Relaxed structures from a DFT study of interstitial O near the interface of Al2O3 on 4H-SiC(0001)

They can include metastable forms and reference structures, such as a clean host or a free molecule. Learned potentials proposed many of the starting structures, and made any amorphous part.

A periodic cell (Al50C75H4O82Si75, charge +2), relaxed in HSE06:
286
Lattice="11.0974 0 0 -0.4268 11.0892 0 0.2194 0.2714 24.2736" pbc="T T T"
C 8.178 0.79 0.119
C 10.327 3.075 0.225
C 7.314 3.737 0.212
C 4.284 4.424 0.174
C 6.491 6.646 0.2
C 0.451 8.199 0.2
C 8.711 8.912 0.2
C 5.591 9.622 0.157
C 0.068 0.089 0.274
C 5.177 1.513 0.323
C 3.434 7.51 0.265
C 2.591 10.48 0.254
C 2.221 2.33 0.369
C 1.293 5.225 0.365
C 9.463 5.97 0.428
Si 4.742 6.172 0.714
Si 6.941 8.405 0.688
Si 6.488 0.26 0.787
Si 8.608 2.514 0.784
Si 5.612 3.263 0.842
Si 9.014 10.682 0.828
Si 0.465 1.836 0.875
Si 7.732 5.438 0.887
Si 1.707 7.004 0.855
Si 3.916 9.216 0.856
Si 0.88 9.893 0.866
Si 3.493 1.067 0.982
Si 2.637 4.047 0.995
Si 10.708 4.729 1.049
Si 9.929 7.693 0.963
C 6.991 8.457 2.597
C 6.47 0.292 2.725
C 8.599 2.517 2.725
C 4.747 6.227 2.692
C 9.049 10.673 2.735
C 3.48 1.045 2.835
C 0.501 1.801 2.776
C 5.603 3.27 2.759
C 2.626 4.022 2.849
C 7.732 5.467 2.788
C 1.759 6.959 2.776
C 9.905 7.705 2.826
C 3.908 9.193 2.764
C 0.932 9.919 2.769
C 10.719 4.735 2.885
Si 5.272 7.966 3.012
Si 7.348 10.18 3.324
Si 1.759 0.553 3.414
Si 9.879 1.308 3.381
Si 6.893 2.027 3.361
Si 3.913 2.781 3.435
Si 8.997 4.226 3.427
Si 6.02 4.995 3.385
Si 3.046 5.754 3.406
Si 8.195 7.194 3.356
Si 2.189 8.678 3.399
Si 10.314 9.44 3.399
Si 4.35 10.899 3.412
Si 0.912 3.506 3.456
Si 0.068 6.467 3.45
O 5.684 8.088 4.755
C 7.34 10.196 5.246
C 1.749 0.551 5.309
C 9.868 1.313 5.286
C 6.869 2.018 5.275
C 3.891 2.767 5.324
C 0.89 3.498 5.335
C 8.986 4.241 5.316
C 5.997 5.003 5.301
C 2.989 5.707 5.312
C 0.053 6.453 5.33
C 8.202 7.193 5.268
C 2.126 8.672 5.307
C 10.286 9.438 5.295
C 4.314 10.877 5.316
C 4.752 7.819 5.646
Si 6.449 0.3 5.924
Si 3.449 1.049 5.944
Si 0.468 1.779 5.946
Si 8.566 2.519 5.932
Si 5.602 3.246 5.935
Si 7.719 5.478 5.932
Si 9.903 7.7 5.926
Si 7.158 8.52 5.921
Si 0.867 9.934 5.946
Si 9.037 10.697 5.916
Si 2.583 3.966 5.959
Si 10.7 4.728 5.951
Si 1.73 6.944 5.969
Si 4.648 6.019 6.078
Si 3.701 9.29 6.077
C 6.796 8.416 7.738
C 6.426 0.289 7.798
C 3.44 1.039 7.824
C 0.458 1.77 7.826
C 8.551 2.515 7.815
C 5.59 3.26 7.819
C 2.59 3.989 7.84
C 10.695 4.73 7.828
C 7.713 5.483 7.803
C 1.731 6.942 7.843
C 9.843 7.702 7.796
C 0.88 9.905 7.826
C 8.982 10.659 7.795
C 4.698 6.176 7.91
C 3.82 9.189 7.914
Si 8.119 0.791 8.45
Si 5.154 1.532 8.444
Si 10.26 2.996 8.448
Si 8.57 8.935 8.433
Si 2.163 2.268 8.474
Si 7.293 3.769 8.472
Si 4.291 4.444 8.51
Si 1.302 5.212 8.485
Si 9.419 5.979 8.451
Si 6.431 6.681 8.464
Si 3.414 7.435 8.517
Si 0.448 8.177 8.471
Si 5.556 9.675 8.469
Si 2.553 10.437 8.522
Si 10.696 11.132 8.453
C 8.092 0.781 10.334
C 5.153 1.544 10.307
C 10.246 2.981 10.319
C 9.431 5.999 10.312
C 6.438 6.707 10.33
C 8.536 8.934 10.295
C 10.7 11.11 10.325
C 2.172 2.274 10.374
C 7.299 3.798 10.378
C 4.302 4.468 10.379
C 1.302 5.198 10.382
C 3.424 7.435 10.388
C 0.455 8.159 10.351
C 5.561 9.647 10.353
C 2.573 10.429 10.399
Si 0.445 1.756 10.915
Si 8.531 2.502 10.914
Si 8.968 10.657 10.915
Si 6.381 0.286 10.987
Si 3.466 1.068 10.992
Si 5.606 3.253 10.953
Si 2.594 3.994 10.986
Si 10.656 4.72 10.951
Si 7.759 5.548 11.041
Si 4.742 6.212 10.968
Si 1.717 6.913 10.999
Si 9.826 7.717 10.961
Si 6.843 8.42 10.998
Si 3.851 9.164 10.98
Si 0.872 9.874 10.981
H 0.47 1.708 12.387
O 10.529 4.661 12.527
H 4.744 6.195 12.455
O 9.051 10.731 12.539
O 6.155 0.317 12.604
O 8.419 2.437 12.566
O 5.602 3.182 12.613
O 1.8 6.868 12.649
O 9.713 7.906 12.6
O 6.884 8.304 12.589
O 3.753 9.254 12.619
O 0.857 9.658 12.611
O 3.623 1.159 12.655
O 2.755 4.009 12.654
O 7.946 5.747 12.653
Al 4.237 10.817 13.493
Al 4.004 2.894 13.59
Al 8.08 7.437 13.558
Al 9.369 4.073 13.701
Al 1.977 8.467 13.71
Al 10.163 9.418 13.706
Al 9.559 1.025 13.763
Al 6.902 2.372 13.779
Al 2.544 5.407 13.967
O 10.333 2.595 14.136
O 10.485 11.105 14.398
O 7.95 1.025 14.602
O 5.146 1.949 14.648
O 7.745 3.777 14.591
O 8.681 8.909 14.611
O 2.699 10.134 14.599
O 3.929 4.386 14.741
O 2.866 7.074 14.732
O 0.451 8.729 14.787
O 2.033 1.688 14.875
Al 1.094 11.068 14.886
O 1.255 4.545 14.971
Al 0.703 2.799 15.072
O 9.769 5.207 15.069
O 5.138 10.467 15.141
O 7.628 6.819 15.238
Al 7.951 5.142 15.737
Al 6.68 11.174 15.779
Al 0.136 5.486 15.999
Al 3.814 9.614 16.071
Al 8.15 8.381 16.221
Al 4.749 1.372 16.258
Al 4.449 4.39 16.425
Al 2.844 7.16 16.492
O 10.956 2.389 16.64
O 0.983 6.878 16.647
Al 0.376 8.605 16.614
O 0.584 10.684 16.618
O 6.239 4.374 16.755
O 4.526 8.008 16.82
O 2.306 8.881 16.844
O 6.408 1.374 16.899
O 7.368 10.011 16.893
O 3.469 11.119 17.03
O 4.06 2.771 17.139
O 9.705 8.448 17.153
O 8.888 5.071 17.33
O 3.261 5.532 17.266
Al 0.235 0.948 17.573
O 0.345 4.697 17.647
Al 6.857 2.944 17.69
O 7.296 7.449 17.71
Al 10.037 3.568 17.758
Al 1.916 10.441 17.856
O 8.534 2.621 18.091
Al 5.635 7.784 18.19
O 1.846 1.098 18.385
Al 1.882 5.17 18.405
Al 8.656 6.495 18.36
O 9.657 11.217 18.542
Al 3.279 2.114 18.576
O 0.585 9.068 18.612
Al 7.127 10.314 18.675
O 5.55 9.482 18.881
Al 9.903 9.089 18.968
O 10.636 2.607 19.236
O 2.382 3.558 19.201
O 2.702 9.986 19.345
Al 9.155 1.455 19.398
O 6.178 3.458 19.356
O 9.829 7.256 19.43
O 4.602 1.191 19.479
O 5.369 6.453 19.499
O 7.373 0.809 19.561
O 8.192 9.307 19.609
Al 4.311 10.474 19.65
O 1.702 6.431 19.68
O 8.144 5.531 19.774
Al 1.784 8.415 19.824
Al 6.489 5.114 19.927
Al 1.019 2.836 20.106
Al 5.935 2.042 20.44
O 3.377 8.115 20.612
Al 9.441 6.3 20.921
O 10.225 9.708 20.936
O 1.531 1.372 21.044
Al 4.434 6.876 21.025
O 9.627 1.154 21.205
O 0.691 4.173 21.197
Al 1.518 5.805 21.415
Al 8.539 9.195 21.389
O 4.516 10.323 21.419
Al 11.17 0.265 21.486
O 1.379 9.099 21.514
O 4.434 2.551 21.611
O 3.433 5.47 21.608
O 11.039 6.837 21.738
O 8.302 7.413 21.73
O 7.212 2.337 21.794
O 6.453 5.14 21.773
O 5.725 7.864 21.845
O 9.254 4.7 22.025
Al 3.04 9.328 22.015
O 7.284 10.349 21.976
Al 2.996 1.444 22.118
Al 8.264 0.94 22.364
Al 7.666 3.955 22.507
Al 6.894 6.775 22.536
Al 0.015 8.521 22.504
Al 5.757 9.589 22.451
Al 3.955 4.058 22.602
Al 10.849 4.213 22.729
O 2.781 10.965 23.041
O 0.424 0.375 23.14
O 3.536 8.077 23.14
O 9.416 9.174 23.1
O 2.63 2.809 23.194
O 1.236 5.257 23.231
H 5.364 1.788 23.502
H 9.731 6.281 23.613

A periodic cell (Al50C75H4O82Si75, charge +1, net moment 1 μB), relaxed in HSE06:
286
Lattice="11.0974 0 0 -0.4268 11.0892 0 0.2194 0.2714 24.2736" pbc="T T T"
C 8.183 0.792 0.12
C 10.331 3.076 0.228
C 7.317 3.738 0.214
C 4.287 4.427 0.178
C 6.496 6.648 0.2
C 0.459 8.197 0.206
C 8.721 8.914 0.189
C 5.595 9.624 0.155
C 0.075 0.09 0.274
C 5.179 1.514 0.324
C 3.439 7.51 0.268
C 2.597 10.478 0.262
C 2.223 2.331 0.375
C 1.298 5.227 0.371
C 9.467 5.971 0.429
Si 4.747 6.177 0.732
Si 6.952 8.408 0.686
Si 6.49 0.261 0.793
Si 8.611 2.515 0.791
Si 5.614 3.265 0.85
Si 9.02 10.682 0.83
Si 0.468 1.836 0.883
Si 7.736 5.44 0.893
Si 1.716 7.004 0.871
Si 3.924 9.213 0.871
Si 0.886 9.893 0.876
Si 3.496 1.067 0.989
Si 2.641 4.048 1.005
Si 9.934 7.694 0.969
Si 10.712 4.731 1.056
C 7.011 8.462 2.574
C 6.473 0.292 2.724
C 8.602 2.517 2.726
C 4.754 6.231 2.699
C 9.055 10.675 2.733
C 3.482 1.045 2.837
C 0.503 1.802 2.779
C 5.604 3.271 2.761
C 7.735 5.468 2.788
C 1.766 6.959 2.785
C 9.913 7.705 2.826
C 3.917 9.19 2.771
C 0.936 9.919 2.773
C 2.628 4.023 2.854
C 10.722 4.735 2.889
Si 5.297 7.971 3.051
Si 7.352 10.18 3.328
Si 1.761 0.552 3.422
Si 9.881 1.308 3.387
Si 6.893 2.027 3.366
Si 3.914 2.781 3.442
Si 8.998 4.228 3.432
Si 6.022 4.997 3.394
Si 3.053 5.756 3.429
Si 8.201 7.197 3.361
Si 2.196 8.679 3.421
Si 10.316 9.441 3.408
Si 4.353 10.897 3.42
Si 0.915 3.506 3.465
Si 0.073 6.469 3.459
O 5.767 8.104 4.704
C 7.339 10.196 5.248
C 1.744 0.549 5.313
C 9.864 1.309 5.289
C 6.865 2.019 5.276
C 3.886 2.763 5.328
C 0.883 3.489 5.34
C 8.984 4.24 5.317
C 5.994 5.004 5.302
C 2.981 5.683 5.326
C 0.052 6.453 5.335
C 8.207 7.195 5.27
C 2.107 8.685 5.318
C 10.275 9.44 5.299
C 4.31 10.876 5.316
C 4.782 7.83 5.629
Si 6.446 0.294 5.918
Si 3.449 1.041 5.942
Si 0.463 1.775 5.946
Si 8.563 2.517 5.93
Si 5.597 3.253 5.934
Si 7.715 5.483 5.927
Si 9.894 7.7 5.928
Si 7.084 8.499 5.882
Si 0.86 9.925 5.945
Si 9.022 10.69 5.917
Si 2.576 3.968 5.957
Si 10.699 4.728 5.95
Si 1.735 6.944 5.964
Si 4.641 6.065 6.054
Si 3.721 9.249 6.051
C 6.819 8.422 7.74
C 6.424 0.286 7.797
C 3.438 1.037 7.825
C 0.455 1.767 7.828
C 8.549 2.513 7.815
C 5.588 3.258 7.819
C 2.586 3.984 7.842
C 10.694 4.729 7.829
C 7.712 5.484 7.801
C 1.73 6.941 7.844
C 9.844 7.703 7.8
C 0.875 9.905 7.829
C 8.98 10.659 7.798
C 4.695 6.17 7.901
C 3.815 9.19 7.904
Si 8.116 0.787 8.445
Si 5.153 1.529 8.438
Si 10.258 2.995 8.444
Si 9.417 5.981 8.447
Si 8.557 8.93 8.428
Si 2.162 2.265 8.47
Si 7.29 3.771 8.465
Si 4.291 4.452 8.501
Si 1.302 5.212 8.479
Si 6.426 6.688 8.451
Si 3.42 7.435 8.503
Si 0.448 8.176 8.467
Si 5.556 9.662 8.455
Si 2.556 10.429 8.513
Si 10.692 11.129 8.45
C 8.09 0.779 10.335
C 5.152 1.542 10.305
C 10.245 2.981 10.319
C 9.431 5.998 10.312
C 6.438 6.704 10.328
C 8.537 8.933 10.299
C 10.697 11.11 10.326
C 2.17 2.272 10.376
C 7.299 3.797 10.375
C 4.301 4.465 10.376
C 1.302 5.197 10.381
C 3.423 7.433 10.383
C 0.456 8.159 10.354
C 5.559 9.643 10.352
C 2.571 10.429 10.398
Si 0.443 1.755 10.912
Si 8.53 2.501 10.907
Si 5.605 3.253 10.942
Si 10.657 4.72 10.947
Si 8.967 10.653 10.911
Si 6.378 0.282 10.981
Si 3.465 1.066 10.987
Si 2.595 3.992 10.978
Si 7.759 5.547 11.036
Si 4.741 6.21 10.959
Si 1.719 6.912 10.991
Si 9.826 7.719 10.958
Si 6.844 8.418 10.994
Si 3.849 9.161 10.971
Si 0.872 9.876 10.975
H 0.464 1.708 12.385
H 4.739 6.191 12.448
O 10.537 4.66 12.525
O 9.051 10.73 12.539
O 6.152 0.314 12.603
O 8.42 2.439 12.565
O 5.607 3.183 12.608
O 1.802 6.866 12.648
O 9.715 7.903 12.604
O 6.885 8.297 12.588
O 3.741 9.25 12.617
O 0.853 9.666 12.612
O 3.624 1.162 12.656
O 2.757 4.009 12.652
O 7.955 5.736 12.654
Al 4.232 10.816 13.482
Al 4.014 2.903 13.577
Al 8.084 7.434 13.552
Al 9.363 4.079 13.687
Al 1.985 8.472 13.695
Al 10.158 9.423 13.695
Al 9.555 1.031 13.754
Al 6.902 2.374 13.772
Al 2.543 5.411 13.953
O 10.325 2.6 14.139
O 10.472 11.108 14.405
O 7.948 1.028 14.601
O 5.147 1.961 14.649
O 7.743 3.778 14.592
O 8.682 8.908 14.611
O 2.701 10.135 14.6
O 3.93 4.391 14.737
O 2.867 7.076 14.73
O 0.456 8.746 14.785
O 2.019 1.674 14.886
Al 1.083 11.053 14.879
O 1.257 4.543 14.969
Al 0.699 2.796 15.067
O 9.769 5.208 15.065
O 5.133 10.475 15.142
O 7.629 6.819 15.237
Al 7.957 5.143 15.733
Al 6.678 11.178 15.777
Al 0.138 5.484 15.993
Al 3.811 9.616 16.069
Al 8.149 8.382 16.218
Al 4.745 1.371 16.252
Al 4.445 4.389 16.421
Al 2.841 7.161 16.488
O 10.952 2.393 16.642
O 0.978 6.882 16.637
Al 0.373 8.608 16.61
O 0.579 10.676 16.619
O 6.233 4.374 16.759
O 4.525 8.009 16.821
O 2.305 8.881 16.845
O 6.404 1.376 16.9
O 7.365 10.013 16.89
O 3.466 11.12 17.031
O 4.054 2.77 17.137
O 9.702 8.448 17.156
O 8.889 5.077 17.329
O 3.258 5.533 17.265
Al 0.232 0.946 17.563
O 0.345 4.702 17.645
Al 6.852 2.945 17.692
O 7.293 7.45 17.709
Al 10.036 3.573 17.76
Al 1.913 10.439 17.856
O 8.531 2.629 18.092
Al 5.632 7.786 18.192
O 1.841 1.096 18.381
Al 1.882 5.169 18.407
Al 8.656 6.501 18.36
O 9.65 11.226 18.533
Al 3.274 2.111 18.574
O 0.587 9.066 18.613
Al 7.128 10.316 18.674
O 5.548 9.485 18.879
Al 9.905 9.093 18.976
O 10.631 2.618 19.242
O 2.379 3.556 19.2
O 2.702 9.987 19.345
Al 9.153 1.461 19.399
O 6.174 3.461 19.36
O 9.831 7.257 19.432
O 4.601 1.193 19.479
O 5.367 6.458 19.504
O 7.373 0.811 19.558
O 8.189 9.304 19.605
O 1.703 6.43 19.682
Al 4.31 10.475 19.654
O 8.142 5.536 19.772
Al 1.783 8.417 19.83
Al 6.489 5.119 19.931
Al 1.016 2.839 20.111
Al 5.927 2.049 20.448
O 3.374 8.116 20.616
Al 9.442 6.302 20.924
O 10.224 9.722 20.91
O 1.532 1.373 21.041
Al 4.435 6.881 21.038
O 9.627 1.159 21.205
O 0.693 4.175 21.202
Al 1.523 5.804 21.421
Al 8.547 9.199 21.388
O 4.518 10.321 21.42
Al 11.17 0.266 21.488
O 1.377 9.103 21.519
O 4.432 2.552 21.613
O 3.436 5.467 21.608
O -0.054 6.839 21.737
O 8.305 7.417 21.73
O 7.213 2.34 21.792
O 6.457 5.144 21.774
O 5.73 7.869 21.845
O 9.257 4.703 22.023
Al 3.041 9.328 22.027
O 7.291 10.351 21.973
Al 2.99 1.444 22.128
Al 8.266 0.944 22.371
Al 7.668 3.958 22.514
Al 6.897 6.78 22.543
Al 0.031 8.51 22.526
Al 5.762 9.594 22.457
Al 3.954 4.059 22.614
Al 10.852 4.218 22.738
O 2.785 10.963 23.044
O 0.435 0.386 23.139
O 3.534 8.063 23.139
O 9.436 9.181 23.087
O 2.628 2.812 23.197
O 1.241 5.262 23.234
H 5.365 1.788 23.504
H 9.734 6.281 23.614

A periodic cell (Al50C75H4O82Si75), relaxed in HSE06:
286
Lattice="11.0974 0 0 -0.4268 11.0892 0 0.2194 0.2714 24.2736" pbc="T T T"
C 8.164 0.782 0.119
C 4.262 4.391 0.138
C 5.574 9.617 0.113
C 10.31 3.066 0.228
C 7.298 3.727 0.215
C 6.477 6.628 0.166
C 3.415 7.487 0.209
C 0.436 8.179 0.219
C 8.712 8.902 0.151
C 2.564 10.466 0.213
C 0.047 0.081 0.275
C 5.16 1.495 0.314
C 2.198 2.314 0.366
C 1.279 5.211 0.369
C 9.446 5.959 0.429
Si 6.941 8.397 0.636
Si 4.718 6.139 0.671
Si 6.472 0.242 0.791
Si 8.591 2.505 0.797
Si 5.592 3.246 0.841
Si 3.887 9.208 0.799
Si 8.993 10.664 0.838
Si 0.444 1.825 0.889
Si 7.712 5.435 0.894
Si 1.701 6.988 0.866
Si 0.861 9.883 0.872
Si 3.475 1.049 0.972
Si 2.624 4.03 0.997
Si 9.9 7.682 0.982
Si 10.692 4.722 1.06
C 6.981 8.45 2.491
C 4.706 6.181 2.589
C 6.456 0.271 2.72
C 8.583 2.508 2.729
C 3.856 9.199 2.668
C 9.016 10.653 2.744
C 3.461 1.032 2.821
C 0.479 1.791 2.783
C 5.587 3.256 2.75
C 2.608 4.009 2.847
C 7.709 5.467 2.788
C 1.742 6.95 2.775
C 9.868 7.696 2.838
C 0.906 9.91 2.768
C 10.702 4.729 2.891
Si 5.214 7.94 2.898
Si 7.304 10.121 3.348
Si 1.744 0.542 3.417
Si 9.855 1.287 3.394
Si 6.875 2.009 3.366
Si 3.9 2.767 3.433
Si 8.975 4.226 3.436
Si 5.992 4.998 3.376
Si 3.045 5.75 3.403
Si 8.128 7.214 3.386
Si 2.186 8.675 3.396
Si 10.29 9.429 3.415
Si 4.334 10.872 3.397
Si 0.897 3.499 3.465
Si 0.046 6.468 3.463
O 5.652 8.015 4.423
C 1.747 0.542 5.308
C 9.853 1.285 5.298
C 6.864 2.011 5.278
C 3.889 2.757 5.319
C 0.897 3.497 5.34
C 8.986 4.237 5.323
C 5.99 5 5.291
C 3.042 5.727 5.311
C 0.046 6.464 5.341
C 8.135 7.219 5.31
C 2.184 8.68 5.304
C 10.289 9.428 5.307
C 7.294 10.122 5.284
C 4.311 10.87 5.299
C 5.146 7.926 5.721
Si 6.449 0.275 5.914
Si 3.458 1.028 5.929
Si 0.465 1.769 5.94
Si 8.563 2.509 5.93
Si 5.598 3.257 5.923
Si 2.608 3.994 5.941
Si 10.704 4.733 5.949
Si 7.708 5.489 5.927
Si 1.759 6.954 5.949
Si 9.853 7.703 5.938
Si 0.897 9.907 5.936
Si 8.997 10.646 5.926
Si 3.841 9.199 6.041
Si 4.715 6.16 6.055
Si 6.904 8.439 6.075
C 6.441 0.28 7.808
C 3.459 1.034 7.818
C 0.475 1.77 7.824
C 8.564 2.511 7.82
C 5.604 3.26 7.817
C 2.612 3.994 7.831
C 10.711 4.731 7.832
C 7.726 5.485 7.816
C 1.761 6.944 7.839
C 9.867 7.704 7.821
C 0.906 9.899 7.827
C 9.005 10.652 7.818
C 4.736 6.189 7.916
C 6.916 8.442 7.934
C 3.867 9.182 7.911
Si 8.136 0.781 8.45
Si 5.174 1.528 8.434
Si 10.276 2.996 8.44
Si 10.718 11.128 8.444
Si 2.186 2.27 8.453
Si 7.307 3.772 8.463
Si 4.318 4.467 8.491
Si 1.326 5.217 8.468
Si 9.435 5.984 8.455
Si 6.464 6.7 8.512
Si 3.454 7.44 8.508
Si 0.475 8.171 8.465
Si 8.605 8.934 8.503
Si 5.6 9.659 8.514
Si 2.593 10.418 8.501
C 8.113 0.775 10.348
C 5.173 1.543 10.308
C 10.265 2.982 10.319
C 9.455 6 10.328
C 10.724 11.114 10.327
C 2.192 2.277 10.364
C 7.318 3.793 10.379
C 4.322 4.469 10.374
C 1.327 5.201 10.373
C 6.466 6.691 10.391
C 3.452 7.437 10.397
C 0.485 8.159 10.361
C 8.59 8.939 10.369
C 5.583 9.651 10.412
C 2.598 10.429 10.396
Si 0.468 1.759 10.906
Si 8.549 2.499 10.905
Si 5.621 3.256 10.939
Si 10.686 4.72 10.946
Si 8.999 10.659 10.931
Si 6.399 0.293 11.003
Si 3.482 1.069 10.977
Si 2.616 3.995 10.967
Si 4.758 6.205 10.981
Si 1.747 6.913 10.99
Si 9.864 7.717 10.989
Si 6.88 8.416 11.033
Si 3.869 9.166 10.992
Si 0.897 9.879 10.973
Si 7.792 5.53 11.057
H 0.494 1.717 12.38
O 10.584 4.657 12.527
H 4.719 6.172 12.472
O 6.17 0.358 12.631
O 8.425 2.449 12.565
O 5.615 3.193 12.609
O 2.766 4.014 12.646
O 9.759 7.884 12.643
O 6.919 8.27 12.628
O 3.74 9.265 12.642
O 0.869 9.676 12.615
O 9.075 10.749 12.561
O 3.629 1.171 12.651
O 8.029 5.68 12.687
O 1.821 6.865 12.652
Al 4.234 10.847 13.493
Al 4.02 2.92 13.569
Al 8.133 7.424 13.576
Al 9.345 4.123 13.655
Al 2 8.493 13.694
Al 10.172 9.442 13.706
Al 9.565 1.056 13.763
Al 6.907 2.368 13.762
Al 2.544 5.433 13.937
O 10.319 2.631 14.131
O 10.48 11.13 14.421
O 7.957 1.036 14.61
O 5.133 1.963 14.648
O 7.738 3.774 14.603
O 8.706 8.911 14.627
O 2.705 10.162 14.616
O 3.931 4.41 14.733
O 2.871 7.098 14.734
O 0.471 8.769 14.794
O 2.017 1.695 14.893
Al 1.088 11.073 14.889
O 1.261 4.564 14.963
Al 0.694 2.818 15.054
O 9.765 5.23 15.055
O 7.632 6.825 15.247
O 5.133 10.489 15.153
Al 7.956 5.144 15.732
Al 6.677 11.193 15.781
Al 0.136 5.499 15.983
Al 3.81 9.628 16.077
Al 8.143 8.391 16.225
Al 4.737 1.38 16.252
Al 4.439 4.403 16.418
Al 2.838 7.173 16.489
O 10.941 2.411 16.629
O 0.976 6.895 16.636
Al 0.369 8.621 16.617
O 0.575 10.691 16.626
O 6.224 4.389 16.763
O 4.523 8.016 16.822
O 6.395 1.388 16.898
O 2.308 8.894 16.862
O 7.359 10.022 16.889
O 3.463 11.131 17.045
O 4.048 2.784 17.134
O 9.694 8.449 17.162
O 8.89 5.091 17.323
O 3.251 5.545 17.267
Al 0.217 0.966 17.556
O 0.34 4.713 17.636
Al 6.839 2.956 17.691
Al 10.026 3.586 17.747
O 7.281 7.459 17.711
Al 1.902 10.458 17.864
O 8.518 2.647 18.087
Al 5.621 7.791 18.2
O 1.828 1.121 18.372
Al 1.872 5.179 18.405
Al 8.653 6.517 18.356
O 9.629 11.243 18.513
Al 3.267 2.126 18.57
O 0.577 9.067 18.598
Al 7.115 10.324 18.671
O 5.531 9.499 18.868
Al 9.896 9.11 18.98
O 10.621 2.625 19.223
O 2.368 3.568 19.198
Al 9.137 1.473 19.39
O 6.16 3.467 19.357
O 9.824 7.265 19.437
O 2.658 10.031 19.376
O 7.361 0.821 19.546
O 4.593 1.201 19.465
O 5.353 6.461 19.504
O 8.171 9.301 19.592
Al 4.288 10.483 19.643
O 1.68 6.433 19.683
O 8.132 5.541 19.759
Al 1.763 8.411 19.816
Al 6.477 5.125 19.926
Al 1 2.842 20.099
Al 5.91 2.053 20.445
O 3.383 8.136 20.55
Al 9.424 6.297 20.921
O 10.21 9.762 20.857
O 1.501 1.375 21.026
Al 4.407 6.891 21.044
O 9.605 1.186 21.196
O 0.67 4.17 21.195
Al 1.501 5.794 21.423
Al 8.555 9.203 21.374
O 4.51 10.328 21.406
Al 11.139 0.281 21.486
O 1.354 9.043 21.509
O 4.396 2.546 21.595
O 3.41 5.463 21.59
O 11.019 6.814 21.744
O 8.293 7.424 21.715
O 7.186 2.339 21.791
O 6.448 5.145 21.76
O 5.717 7.876 21.829
O 9.236 4.696 22.016
Al 3.023 9.327 21.988
O 7.297 10.356 21.953
Al 2.955 1.441 22.111
Al 8.253 0.95 22.373
Al 5.765 9.604 22.429
Al 7.645 3.957 22.519
Al 6.885 6.782 22.523
Al 3.916 4.043 22.598
Al 0.037 8.463 22.558
Al 10.83 4.209 22.739
O 2.727 10.954 22.995
O 0.391 0.405 23.137
O 3.479 8.017 23.071
O 9.457 9.178 23.057
O 2.588 2.799 23.184
O 1.226 5.247 23.229
H 5.352 1.767 23.494
H 9.712 6.272 23.614
